Computed values

According to ωB97X-D3(BJ), the gas-phase abstraction Rh(EtCp)(chd) + Br → Rh(cyclo[C(CHCH3)CHCHCHCH])(chd) + HBr (chd: 1,3-cyclohexadiene) has a Hirshfeld atomic charge of rhodium in product 1 of 0.33 e, an interatomic distance R(Br-H) of the newly created bond in the second product of 1.42 Å, a Mayer bond order (MBO) of the newly formed Br–H bond in the second product of 0.99 and a Hirshfeld charge at the Br center of the second product of -0.10 e.